VMoSb4 (Cm, no. 8), Re_{Mo} center, 1 in 6 | DFT-PBEsol | density of states within about 0.4 eV of the Fermi level: 0.542 states/eV per atom
Ca3STe2 (10-10) surface (P6_3/mmc, no. 194), 3.7 Å film | DFT-PBEsol | electron affinity: 3.08 eV
Ca2Pt3ZnSi4 (C222, no. 21) | HSEsol | density of states within about 0.4 eV of the Fermi level: 0.316 states/eV per atom
RuIr3 (Pm-3m), (111) surface, 8.8 Å film | TM | work function: 5.43 eV
W2Cr, (101) film, about 12 Å thick ({310} on the underlying cubic axes), with Si for the outermost W | DFT (r2SCAN) | work function: 4.63 eV
NaLi4NBr2 (R-3m, no. 166) | HSE12s | computed band gap: 2.58 eV
NiAgCu2 (P4/mmm) | DFT (r2SCAN) | lattice constant a: 2.756 Å | lattice constant c: 6.644 Å
orthorhombic beryllium silicon nitride (Pna2_1, no. 33), Se_{N} center (site 2 of 2), 1 in 32 | DFT-PBEsol (remark: doubtful: the cell isn't fully relaxed) | net spin moment of the cell: 1 μB | largest spin moment on one atom: 0.102 μB